Simulation summary

Formula; Symmetry; Case; Functional; Remark; Surface formation energy [J/m^2]
Mo8Ru; I4/mmm; (110) surface, 19.8 Å film; r2SCAN; -; 3.07
D022 Pd₃V; -; (100) slab, 3.8 Å film; MEAM (force field); not the ground state; 2.16
Ni₂DyGe₂; I4/mmm; (100) slab, 8.1 Å film; PET-OMat-S (machine-learned potential); -; 1.36
thallium cobalt trichloride; P6₃/mmc; (101̄0) slab, 11.7 Å film; r2SCAN; doubtful: the run may have ended in a false, metastable or unconverged electronic or spin state; 0.22